Calculated properties

θ-alumina [C2/m], complex of a hafnium substitutional on aluminum and a hafnium substitutional on aluminum (Hf(Al)–Hf(Al)), most favourable atomic arrangement for each defect charge
functional: DD-r²SCAN
remark: the supercell may bias an open shell's anisotropy; not checked against measurements
slope of the formation energy with tensile biaxial strain in the (001) plane (charge +1, Fermi level at the valence band top): -403 meV/%
slope of the formation energy with tensile strain under uniaxial stress along [100] (charge +1, Fermi level at the valence band top): -105 meV/%

WO2F2* dissociation into WO2F* and F* on the Si-terminated (112) surface of tetragonal WSi2 with 4.8 preadsorbed O atoms per nm², 1.24 nm² of surface per periodic cell
functional: r²SCAN+rVV10//rev-vdW-DF2
remark: the same calculation in rev-vdW-DF2 missed its lab check on clean surfaces' barriers; the surface itself rearranges; the barrier may be too high, as the path starts above the reactants' lowest state; the saddle has no imaginary mode on a rigid slab
activation barrier from the adsorbed reactant: 0.55 eV
reverse activation barrier from the separately adsorbed products: 1.08 eV

gas-phase oxidative addition Ir(hfac)(CO)2 + CH4 → IrH(hfac)(CH3)(CO)2, hfac = 1,1,1,5,5,5-hexafluoropentane-2,4-dionate, hfac: hexafluoroacetylacetonate
functional: transition-state theory with Eckart tunneling on PW6B95-D3(BJ)//ωB97X-D3(BJ)
remark: the same calculation in ωB97M-V missed its lab check on rates; may be far slower at low pressure
log10 of the rate constant in cm³ molecule⁻¹ s⁻¹ (100 °C, high-pressure limit): -34.7
log10 of the rate constant in cm³ molecule⁻¹ s⁻¹ (200 °C, high-pressure limit): -30.0
log10 of the rate constant in cm³ molecule⁻¹ s⁻¹ (300 °C, high-pressure limit): -26.8
log10 of the rate constant in cm³ molecule⁻¹ s⁻¹ (400 °C, high-pressure limit): -24.6

water attack that cleaves the Ge–N bond of the oxidized germanium nitride surface model GeF3-NH2 in an aqueous medium, +3 explicit H2O, pure H2O, associative
functional: ωB97M-V/SMD//B3LYP-D4
remark: this method missed its lab check; the change with temperature is unreliable
Gibbs energy barrier at 80 °C (largest rise from the reactants or any minimum reached first): 80.2 kJ/mol
log10 of the Eyring rate per bond in s⁻¹ (80 °C, in pure water): 1.0
Gibbs energy barrier at 160 °C (largest rise from the reactants or any minimum reached first): 81.2 kJ/mol
log10 of the Eyring rate per bond in s⁻¹ (160 °C, in pure water): 3.2

gas-phase abstraction step Al(CH3CH(CH3)O)(CH3)2 + O → Al(CH3CH(CH2)O)(CH3)2 + OH
functional: ωB97M-V//ωB97X-D3(BJ)
Eckart tunneling factor at the highest transition state (100 °C): 1
Eckart tunneling factor at the highest transition state (200 °C): 1
Eckart tunneling factor at the highest transition state (300 °C): 1
Eckart tunneling factor at the highest transition state (400 °C): 1

Mo-Al compound Mo3Al [Pm-3n], vacancy-assisted osmium migration, Mo-site substitutional–vacancy pair, vacancy also on the Mo site
functional: PBEsol on r²SCAN geometries
remark: not checked against measurements
solute-vacancy binding energy (positive if they attract): 0.34 eV

rhombohedral yttrium oxyfluoride, bromine substitutional on fluorine (Br(F))
functional: HSE06
remark: the carriers may be the host's own; a charge may not be stable; the host's gap may be too narrow
transition level above valence band (+2/0): 1.06 eV
transition level below conduction band (+2/0): 5.58 eV

C2H5* → CH3CH* + H* on Al/Ru-terminated RuAl(110)
functional: harmonic transition-state theory on RPBE//rev-vdW-DF2
log10 of the forward rate constant in s⁻¹ (200 °C): 11.3
log10 of the forward rate constant in s⁻¹ (300 °C): 11.6
log10 of the forward rate constant in s⁻¹ (400 °C): 11.8
log10 of the backward rate constant in s⁻¹ (300 °C, per site at unit coverages): 8.6